DFT results

## Mg3Pt3Al2 (Immm)
PET-OMat-S (machine-learned potential) results
lowest optical phonon frequency at Γ (imaginary shown as negative): 76.17 cm⁻¹

## tetragonal CaIr2Pb7 (No. 139)
HSE06 results
lowest optical phonon frequency at Γ (imaginary shown as negative): 29.47 cm⁻¹